Simulation summary

Ti3NbC2As2 (space group P3m1, trigonal) was studied in r2SCAN, where its Ti 3d contribution to N(E_F) in states per eV per Ti atom equals 0.80, its Nb 4d contribution to N(E_F) in states per eV per Nb atom equals 0.84, its C 2p contribution to N(E_F) in states per eV per C atom equals 0.12, its As 4s contribution to N(E_F) in states per eV per As atom equals 0.017 and its As 4p contribution to N(E_F) in states per eV per As atom equals 0.38.